DFT results

## Pt₂ZnSi₂ (C2/m, No. 12)
r2SCAN results
mean distance from the Pt site to its 9 nearest neighbours: 2.615 Å